DFT results

- wurtzite GaN with Zn on 8.33% of the cation sites and Si on 8.33% of the cation sites, (0001) film at -2% biaxial strain, one quasi-random Ga40Zn4Si4N48 cell, uniform polarization reversal through the layered hexagonal structure: r2SCAN (remark: not checked against measurements) energy barrier for polarization reversal 637.3 meV per formula unit, relative energy of the reversed state (initial state = 0, dopants not redistributed) 0.9 meV per formula unit, Ps along c (ΔP/2) 143.3 μC/cm²